First-principles data

In8AlGaP2As8 [Pm, no. 6] | GGA-PBEsol (remark: doubtful: it includes the strain energy of another functional's geometry) | ΔEf: -0.21 eV per atom
ScIn2Y3Al6N12 [P31m] | PET-OMAD-S+D3(BJ) (machine-learned potential) | ΔEf: -1.18 eV per atom
1T-HfS2 [P-3m1], sheet, 1 layer | optB88-vdW | ΔEf: -1.77 eV per atom
V2TaNbAs4Br4, sheet | GGA-PBEsol | ΔEf: -0.38 eV per atom